Computed values

Crystal & Space group & Case & observed & Method & Remark & Theoretical band gap E$_g$ [eV] \\
\hline
CdHgZnTe$_3$ & I4mm & at 1 GPa & - & AM05 & - & 0.0 \\
Cu3Mo13 & Amm2 & - & - & HISS & - & 0.0 \\
ordered GaTe$_{0.25}$S$_{0.75}$ & P1 & - & - & HSE06+D3(BJ) & - & 1.9 \\
KTlAu$_2$I$_4$ & I222 & - & - & hybrid DFT (HSE06) & - & 3.5 \\
In$_2$AlGa$_3$Se$_6$ & P-1 & ordered, space group P-1, 20% unlike pairs & - & GW (G0W0 from PBEsol) & - & 1.5 \\
BaMnSb$_2$ & P4/nmm & cell parameters taken from SrMnSb$_2$ & - & hybrid DFT (HSE06) & - & 0.0 \\
InSb & Cmcm & ε$_{biax}$ = +2% in the (100) plane, all other strains zero & unstrained InSb (ZnS type, F-43m): band gap 0.17 eV (298 K) & hybrid DFT (HSE06) & - & 0.0 \\
tetragonal WO$_3$ & P4/nmm & strained +1.5% in shear between [001] and [100] & unstrained WO3 (γ, monoclinic I): band gap 2.6 eV (298 K) & hybrid DFT (HSE06) & - & 1.7 \\
Ba4Ta2O9 & P63/m & at 12 GPa & - & LC-ωPBE & - & 11.2 \\
C$_{12}$H$_{36}$Br$_2$P$_4$Tc & I-42m & at 1 GPa & - & hybrid DFT (HSE06) & doubtful: the run may have ended in a false, metastable or unconverged electronic or spin state & 0.0 \\
CrVMoN$_3$ & P3m1 & cell parameters taken from CrVZrN$_3$ & - & SOGGA11 & doubtful & 0.0 \\
ordered Mg$_{0.5}$Cd$_{0.5}$Zn$_2$Rh$_4$Ge & I4/mmm & - & - & PBEsol+DMFT & - & 0.0 \\
MgScS$_2$ & R-3m & - & - & HSE12s & - & 0.0 \\
CoPt$_3$Al$_{12}$ & P4/mmm & -1.5% equibiaxial strain in (001) & - & DFT-PBEsol & - & 0.0 \\
Rh2ZnPtBi8 & I4/mmm & - & - & OFR2 & - & 0.0 \\
MgAu$_4$As$_2$ & P4$_2$/mnm & cell parameters taken from MgAu$_4$P$_2$ & - & PBEsol+D3 & - & 0.0 \\
Cu$_3$PS$_4$ & I-42m & - & - & hybrid DFT (HSE06) & - & 2.2 \\
FePt3Pd12 & P4/mmm & on the lattice of FePt3Ni12 & - & PBEsol+DMFT & - & 0.0 \\
Ga$_2$Al$_4$P$_3$As$_3$ & Pm & -1% equibiaxial strain in (001) & - & PBEsol+D3(BJ) & - & 1.1 \\
W2ReS3Se3 & Cm & - & - & r2SCAN+D3(BJ)+SOC & - & 0.0 \\
NbFeIrNi & Pmmm & -4.5% equibiaxial strain in (001) & - & PBEsol+SOC & - & 0.0 \\
RuCo$_3$Ge$_3$Si & R3 & - & - & DFT-PBEsol & - & 0.0 \\
W$_2$Mo$_2$CrC$_5$ & Amm2 & -1.5% equibiaxial strain in (001) & - & r2SCAN-L & - & 0.0 \\
rock-salt GaN & Fm-3m & -0.75% equibiaxial strain in (110) & unstrained GaN (P63mc): band gap 3.36 eV (300 K, direct) & r2SCAN+rVV10 & - & 1.2 \\